## NbTa3Co7Cu in P3m1, +4.5% shear strain between [1-100] and [0001]
PBEsol results
net moment: 0.18 μB/atom

## In5GaN3As3 in Cm
PBEsol results
volume: 20.3 Å³/atom